crystal; space group; theory; mean interatomic distance between molybdenum and its 14 nearest neighbouring atoms [Å]
ordered Mo₀.₅W₂.₅Al₄; Cmmm, No. 65; r2SCAN; 2.881